electron-impact cracking of IrO2Br gas to IrOBr⁺ + O + 2e⁻
functional: r2SCAN-D4//ωB97X-D3(BJ)
remark: not checked against measurements
minimum energy thermochemically required for the reaction at 0 K: 14.97 eV

dissociative electron attachment to gas-phase BrCN yielding CN⁻ + Br, parent molecule: cyanogen bromide
functional: ωB97M-V//ωB97X-D3(BJ)
remark: not checked against measurements
minimum energy thermochemically required for the reaction at 0 K: -0.24 eV

appearance of Cl⁺ from gaseous RuCl3 under electron impact (co-products: RuCl2 + 2 e⁻)
functional: B2GP-PLYP-D3(BJ)//ωB97X-D3(BJ)
remark: not checked against measurements
minimum energy thermochemically required for the reaction at 0 K: 15.31 eV

dissociative attachment of a free electron to an isolated MnI molecule producing Mn and I⁻
functional: ωB97M-V//ωB97X-D3(BJ)
remark: not checked against measurements
minimum energy thermochemically required for the reaction at 0 K: -0.96 eV

gas-phase dissociative electron attachment e⁻ + ZnEtI → ZnI + C2H5⁻
functional: CCSD(T)//ωB97X-D3(BJ)
remark: not checked against measurements
minimum energy thermochemically required for the reaction at 0 K: 3.17 eV

appearance of H⁺ from gaseous Zr(O)H2 under electron impact (co-products: Zr(O)H + 2 e⁻)
functional: CCSD(T)//ωB97X-D3(BJ)
remark: not checked against measurements; some of this molecule's thresholds have a large triples correction
minimum energy thermochemically required for the reaction at 0 K: 16.59 eV

gas-phase DEA reaction AlH(OH) + e⁻ → Al(OH) + H⁻
functional: r2SCAN-D4//ωB97X-D3(BJ)
remark: not checked against measurements
minimum energy thermochemically required for the reaction at 0 K: 1.03 eV

dipolar dissociation (DD) channel e⁻ + TaClBr → Br⁻ + [TaCl]⁺ + e⁻ (gas phase)
functional: PBE0-D3(BJ)//ωB97X-D3(BJ)
remark: not checked against measurements; a ground state's spin is unsure
minimum energy thermochemically required for the reaction at 0 K: 8.62 eV

gas-phase ion-pair formation e⁻ + Ge(dmamp) → Ge⁻ + dmamp⁺ (rearranged) + e⁻, dmamp: 1-dimethylamino-2-methyl-2-propoxo
functional: ωB97M-V//ωB97X-D3(BJ)
remark: not checked against measurements
minimum energy thermochemically required for the reaction at 0 K: 7.72 eV

formation of the SiF2(OH)⁺/OH⁻ ion pair in electron collisions with free SiF2(OH)2 molecules
functional: CCSD(T)//ωB97X-D3(BJ)
remark: not checked against measurements
minimum energy thermochemically required for the reaction at 0 K: 12.40 eV

gas-phase DEA reaction PI2 + e⁻ → PI + I⁻
functional: B2GP-PLYP-D3(BJ)//ωB97X-D3(BJ)
remark: not checked against measurements
minimum energy thermochemically required for the reaction at 0 K: -0.91 eV

gas-phase DEA reaction TaCl(OH) + e⁻ → Ta(OH) + Cl⁻
functional: ωB97M-V//ωB97X-D3(BJ)
remark: not checked against measurements; a ground state's spin is unsure
minimum energy thermochemically required for the reaction at 0 K: 1.44 eV

gas-phase DEA reaction SeOF2 + e⁻ → SeF2 + O⁻
functional: r2SCAN-D4//ωB97X-D3(BJ)
remark: not checked against measurements
minimum energy thermochemically required for the reaction at 0 K: 3.27 eV

reaction CF3OCHF2(g) + e⁻ → CF3O(g) + CHF2⁺(g) + 2e⁻, parent molecule: difluoromethyl trifluoromethyl ether
functional: PBE0-D3(BJ)//ωB97X-D3(BJ)
minimum energy thermochemically required for the reaction at 0 K: 13.08 eV

dipolar dissociation (DD) channel e⁻ + TaFCl → Cl⁻ + [TaF]⁺ + e⁻ (gas phase)
functional: ωB97M-V//ωB97X-D3(BJ)
remark: not checked against measurements; a ground state's spin is unsure
minimum energy thermochemically required for the reaction at 0 K: 8.98 eV

gas-phase dissociative electron attachment e⁻ + SbH2(SiMe3) → SbH(SiMe3)⁻ + H
functional: ωB97M-V//ωB97X-D3(BJ)
remark: not checked against measurements
minimum energy thermochemically required for the reaction at 0 K: 1.23 eV

gas-phase dissociative ionization e⁻ + iPrNH2 → NHiPr⁺ (rearranged) + H + 2 e⁻, parent molecule: isopropylamine
functional: PBE0-D3(BJ)//ωB97X-D3(BJ)
minimum energy thermochemically required for the reaction at 0 K: 8.93 eV

dissociative electron attachment to gas-phase POCl yielding PCl⁻ + O
functional: r2SCAN-D4//ωB97X-D3(BJ)
remark: not checked against measurements
minimum energy thermochemically required for the reaction at 0 K: 5.37 eV

dissociative electron attachment to gas-phase WSCl yielding WCl⁻ + S
functional: B2GP-PLYP-D3(BJ)//ωB97X-D3(BJ)
remark: not checked against measurements
minimum energy thermochemically required for the reaction at 0 K: 4.17 eV

gas-phase dissociative ionization e⁻ + BH3(PMe3) → BH2(PMe3)⁺ + H + 2 e⁻
functional: ωB97M-V//ωB97X-D3(BJ)
remark: not checked against measurements
minimum energy thermochemically required for the reaction at 0 K: 9.74 eV

gas-phase InCl2⁺ production via e⁻ + InCl2(NH3) → InCl2⁺ + NH3 + 2e⁻
functional: B2GP-PLYP-D3(BJ)//ωB97X-D3(BJ)
remark: not checked against measurements
minimum energy thermochemically required for the reaction at 0 K: 9.00 eV

dissociative electron attachment to gas-phase CrOF4 yielding CrF4⁻ + O
functional: B2GP-PLYP-D3(BJ)//ωB97X-D3(BJ)
remark: not checked against measurements
minimum energy thermochemically required for the reaction at 0 K: -0.08 eV

gas-phase ion-pair formation e⁻ + Ti(NMe2) → Ti⁺ + NMe2⁻ + e⁻
functional: ωB97M-V//ωB97X-D3(BJ)
remark: not checked against measurements; unsure, as CCSD(T) disagrees; a ground state's spin is unsure
minimum energy thermochemically required for the reaction at 0 K: 8.82 eV

the gas-phase dissociative electron attachment e⁻ + acnac → CH3CCHC(O)CH3⁻ + NMe, parent molecule: the neutral radical of the 4-methylamino-3-penten-2-onato ligand
functional: r2SCAN-D4//ωB97X-D3(BJ)
remark: not checked against measurements
minimum energy thermochemically required for the reaction at 0 K: 2.59 eV

dipolar dissociation (DD) channel e⁻ + SiOClBr → Cl⁻ + [SiOBr]⁺ + e⁻ (gas phase)
functional: B2GP-PLYP-D3(BJ)//ωB97X-D3(BJ)
remark: not checked against measurements
minimum energy thermochemically required for the reaction at 0 K: 9.68 eV

the gas-phase ion-pair formation e⁻ + SiHMeCl2 → SiMeCl2⁺ + H⁻ + e⁻
functional: ωB97M-V//ωB97X-D3(BJ)
remark: not checked against measurements
minimum energy thermochemically required for the reaction at 0 K: 10.33 eV

dissociative electron attachment to gas-phase FCO yielding CF⁻ + O
functional: B2GP-PLYP-D3(BJ)//ωB97X-D3(BJ)
remark: not checked against measurements
minimum energy thermochemically required for the reaction at 0 K: 6.41 eV

electron-impact cracking of AlFBr2 gas to AlBr2⁺ + F + 2e⁻
functional: CCSD(T)//ωB97X-D3(BJ)
remark: not checked against measurements
minimum energy thermochemically required for the reaction at 0 K: 14.15 eV

the gas-phase ion-pair formation e⁻ + GaMe2(OiPr) → GaMe(OiPr)⁺ + CH3⁻ + e⁻
functional: r2SCAN-D4//ωB97X-D3(BJ)
remark: not checked against measurements
minimum energy thermochemically required for the reaction at 0 K: 9.46 eV

the gas-phase dissociative ionization e⁻ + RhCl2Br → RhCl2⁺ + Br + 2 e⁻
functional: B2GP-PLYP-D3(BJ)//ωB97X-D3(BJ)
remark: not checked against measurements; a ground state's spin is unsure
minimum energy thermochemically required for the reaction at 0 K: 11.79 eV

gas-phase dissociative ionization e⁻ + IrCp(C2Me2)(CO) → Ir(C2Me2)(CO) + Cp⁺ + 2 e⁻, C2Me2: 2-butyne
functional: B2GP-PLYP-D3(BJ)//ωB97X-D3(BJ)
remark: not checked against measurements
minimum energy thermochemically required for the reaction at 0 K: 12.24 eV

the gas-phase dissociative ionization e⁻ + GeCl2(SMe2) → GeCl(SMe2)⁺ + Cl + 2 e⁻
functional: r2SCAN-D4//ωB97X-D3(BJ)
remark: not checked against measurements
minimum energy thermochemically required for the reaction at 0 K: 10.37 eV